crystal & space group & functional & mean distance from Ga to its 5 nearest neighbours [Å] & mean distance from Al to its 5 nearest neighbours [Å] \\
\hline
monoclinic Mg$_2$Sc$_2$AlGaO$_8$ & Pm & GGA-PBEsol & 1.926 & 1.864 \\